| crystal | system | theory | remark | BE(Mo 3d5/2) relative to the Fermi edge with single-line experimental calibration [eV] | binding energy offset of the molybdenum 3d5/2 photoemission peak from the substrate's own peak [eV] |
|---|---|---|---|---|---|
| bare Mo(110) | surface Mo atom (bonded to 10 Mo, and to O of the adsorbate; 0.1 Å above the adsorbate-free surface's top heavy atom; one of 2 alike) beside intact adsorbed MeSO3H, coverage 0.89 per nm² | RPBE ΔSCF on r2SCAN+rVV10 geometries | its lab check passed, but had no case like this; at best metastable, as a reacted form is lower | 227.79 | -0.11 |